First-principles data

According to PBE+D3, Cd2SSe (space group P4/mmm) (remark: doubtful) has a density of states within about 0.2 eV of the Fermi energy of 0.099 states/eV per atom.
According to DFT-LDA, In3NiSn (space group Cm) has a density of states within about 0.2 eV of the Fermi energy of 0.481 states/eV per atom.